Computed values

## Mg3Se4Zn in Amm2, #38, biaxially strained by +2% in the (010) plane, cell otherwise fixed
HSE06+BSE results
refractive index at 589 nm with excitons: 2.504